{"compound": "Ga₂AlN₃", "space_group": "No. 156", "system": "P3m1 chemical order, 33% hetero-pairs", "method": "PBE+D3", "remark": "doubtful: it includes the strain energy of another functional's geometry", "energy relative to the P63mc ordering [meV/atom]": -0.102}